1. CH3N(CH3)CH2C(CH3)O adsorbed on Al/Cu-terminated η2-CuAl(001) (axes b < c < a): detailed balance with unit sticking on optB88-vdW//rev-vdW-DF2 (remark: the same calculation in rev-vdW-DF2 missed its lab check on binding energies) log₁₀ of the desorption rate coefficient in s⁻¹ at 200 °C -10.8, log₁₀ of the desorption rate coefficient in s⁻¹ at 300 °C -5.3, log₁₀ of the desorption rate coefficient in s⁻¹ at 400 °C -1.6